Compound & Symmetry & Functional & Remark & Result \\
\hline
thorium(IV) nitride & R-3m & r2SCAN & - & clamped-ion dielectric permittivity ε(∞) 8.05; phonon contribution to the static permittivity 43.1; RI 2.84; optical birefringence 0.085; electronic zero-frequency reflectivity R(0) 0.229; high-frequency polarizability α∞ 19.9 Å³ per formula unit \\
WP2O7 & Pa-3 & r2SCAN+U and HSE06 & has imaginary modes & clamped-ion dielectric permittivity ε(∞) 2.98; RI 1.73; optical birefringence 0.000; electronic zero-frequency reflectivity R(0) 0.071; high-frequency polarizability α∞ 13.5 Å³ per formula unit; highest infrared-active longitudinal optical mode frequency 1295 cm-1 \\